Computed values

According to DFT (PBEsol), Cs4BaSrCd2As4 (I-42m) has a Voigt–Reuss–Hill shear modulus of 10.32 GPa, a VRH Young's modulus of 26.76 GPa, a max. Γ phonon freq. (computed cell) of 185.1 cm⁻¹, a ΔH_mix relative to Cs2SrCdAs2 (P-4m2) and Cs2BaCdAs2 (P-4m2) of 1.444 meV/atom, a ν_VRH of 0.297 and a vL (polycrystal) of 2.672 km/s.
At the optPBE-vdW level, a Co_Pd^{0} center in Zr4CoPd (P4/mcc) (24 atoms/cell) shows a DOS near EF (about ±0.4 eV) of 1.232 states/eV per atom.
According to r2SCAN meta-GGA, a Sb_W center in W2MoReS8 (Imm2) (1 in every 4 substituted) (remark: doubtful: the average over energy may be far from the value at the Fermi level itself, and can even change the other way) has a DOS near EF (about ±0.4 eV) of 0.334 states/eV per atom.
At the DFT-LDA level, a sheet of Fe2NiTe2 (Ibam) (1 ML) (remark: doubtful: it includes the strain energy of another functional's geometry) shows an E_form of 0.2 eV atom⁻¹.
According to HSE06 hybrid DFT, La2PdAgGe2(11-20) (P-6m2) (film thickness 11.0 Å) (remark: doubtful: it includes the strain energy of another functional's geometry) has a surface energy of 1.2 J/m2.
According to DFT-LDA, Zr2TiZn3(101) (P4/mmm) (film thickness 12.2 Å) (remark: doubtful: it includes the strain energy of another functional's geometry) has a surface energy of 2.2 J/m2.
At the HSE06+D3 level, a sheet of HfZr3S8 (R-3m) (3L) shows a theoretical band gap Eg of 1.8 eV.
At the DFT (PBEsol) level, Rb2NiBr5(100) (I4mm) (film thickness 14.9 Å) shows an E_vac − E_VBM of 5.9 eV.
At the HSE06 hybrid DFT level, a Ti_Y center (15-fold site) in Mn5Si3-type Y5Si3 (1 in every 20 substituted) (remark: doubtful: it includes the strain energy of another functional's geometry) shows a substitution energy E_sub of 1.5 eV.
According to HSE06 hybrid DFT, AgCd2AlO4(100) (I-42m) (film thickness 5.1 Å) has a surface energy of 1.2 J/m2.
According to WC, a V_Sn^{0} center in CuAuSn (F-43m) (pure-element reservoirs, 24-atom supercell) (remark: doubtful: it includes the strain energy of another functional's geometry) has an energy of formation of 2.5 eV.
At the r2SCAN meta-GGA level, CoPt2(001) (Cmcm) (film thickness 5.7 Å) shows a DOS near EF (about ±0.2 eV) of 0.910 states/eV per atom, a degree of spin polarisation around EF of -39.31 % and a largest local magnetic moment (spin contribution) of 2.262 μ_B.
At the r2SCAN meta-GGA level, CaMgLa2(110) (P4mm) (film thickness 5.2 Å) shows an average nearest-neighbor distance ⟨dNN⟩ of 3.290 Å, a z_max − z_min of the slab's atomic positions of 2.944 Å and a shortest interatomic distance d_min of 3.259 Å.
According to EV93, Be2In4SiGeN8 (Amm2) has a direction-averaged optical dielectric constant of 6.164 and a n_avg (long-wavelength limit, mean over directions) of 2.483.
At the optPBE-vdW level, an Y_Ga^{0} center in Y3NiGa3Sn2 (P31m) (27 atoms/cell) shows a DOS near EF (about ±0.4 eV) of 0.511 states/eV per atom.
According to r2SCAN meta-GGA, TaNb3C2 (Pmn2_1) has a DOS near EF (about ±0.4 eV) of 0.318 states/eV per atom.
According to r²SCAN+D3(BJ), Br substituting for Se in MoSSe (Pnnm) (1 in 8) (remark: doubtful: the moment doesn't fit the electron count, so bands are partly filled on this k-mesh) has a net μ_spin per cell of 0.619 μ_B and a largest local magnetic moment (spin contribution) of 0.187 μ_B.
According to HSE12, the (001) surface of MnAl2Ge (Cmcm) (7.9 Å film) has a DOS near EF (about ±0.2 eV) of 0.367 states/eV per atom, a degree of spin polarisation around EF of 2.25 % and a largest local magnetic moment (spin contribution) of 3.276 μ_B.
At the mBEEF level, a V_Si^{0} center (site 1 of 2) in RuCoNi2Si8 (I4/mmm) (24 atoms/cell) shows a DOS near EF (about ±0.4 eV) of 0.321 states/eV per atom.
According to DFT (PBEsol), a V_Br^{0} center in RbO4Br (Pnma) (pure-element reservoirs, 48-atom supercell) has an energy of formation of 0.5 eV.
At the DFT (PBEsol) level, HfNiGe2(100) (Pmn2_1) (film thickness 7.8 Å) shows an electron work function of 4.3 eV.
At the HSE06 hybrid DFT level, A15 V3Pt (Pm-3n) shows a ν_VRH of 0.291, a vL (polycrystal) of 6.196 km/s, a polycrystalline transverse sound velocity of 3.366 km/s and a Debye temperature ΘD from the average sound velocity of 469.4 K.
According to r2SCAN meta-GGA, a P_Se center in a sheet of TeSe2 (1 in every 24 substituted) has an electron work function of 5.7 eV.
According to DFT (PBEsol), a neutral V vacancy (12-fold site) in Ti5V8 (R-3m) (52-atom cell) has a DOS near EF (about ±0.4 eV) of 1.460 states/eV per atom.
At the r²SCAN+D4+SOC level, a sheet of InTe (R-3m) (2L) shows a conduction band minimum below the vacuum level of 3.9 eV.
According to DFT (PBEsol), KRbZrCl4Br2 (I-4) (remark: doubtful) has a conduction-band effective mass of 1.97 m_e.
According to r²SCAN+rVV10+SOC, a W_Si center (next to 6 Co and 3 Ti) in TiCoSi (P31m) (1 in every 9 substituted) has a DOS near EF (about ±0.4 eV) of 0.692 states/eV per atom.
At the HSE06 hybrid DFT level, MnCoPt2Ni2(001) (P2/m) (film thickness 6.3 Å) shows an electron work function of 4.6 eV.
According to r2SCAN meta-GGA, Fe4Pt5Ni (P4/mmm) has a DOS near EF (about ±0.4 eV) of 0.741 states/eV per atom, a degree of spin polarisation around EF of -58.88 % and a largest local magnetic moment (spin contribution) of 3.256 μ_B.
At the PET-OMAD-S (machine-learned potential) level, a V_P^{0} center in Y2Rh5P2 (P4/mmm) (pure-element reservoirs, 36-atom supercell) shows an energy of formation of 3.6 eV.
According to r2SCAN meta-GGA, VAu8(110) (I4/mmm) (film thickness 12.3 Å) (remark: not the ground state) has a largest local magnetic moment (spin contribution) of 2.568 μ_B.
At the HSE03 level, Pd2Al(001) (Pnma) (film thickness 11.7 Å) shows a theoretical band gap Eg of 0.0 eV.